Si(110) covered by a monolayer of hydrogen (one atom bound to each uppermost Si), reaction Si-H* + Si2H6 → Si-SiH3* + SiH4, in-plane cell area 1.25 nm²
functional: ωB97M-V//r²SCAN+rVV10
remark: r2SCAN+rVV10 missed its lab check on barriers
activation energy Ea referenced to the adsorbed state: 2.69 eV
TS energy relative to separated reactants: 2.39 eV

α-cristobalite SiO2(101) with 4.9 single silanols per nm², reaction O-H* + SiH2(NEt2)2 → O-SiH(NEt2)2* + H2 (first ligand exchange), 1.63 nm² cell
functional: HSE06-D3(BJ)//r²SCAN+rVV10 with a ωB97M-V cluster correction
remark: r2SCAN+rVV10 missed its lab check on barriers
forward barrier from the adsorbed state: 1.54 eV
ETS relative to the separated reactants: 0.46 eV
reverse barrier height measured from the adsorbed product state: 2.38 eV
overall barrier height including desorption, max(Ej − Ei) over all states i and later states j: 1.54 eV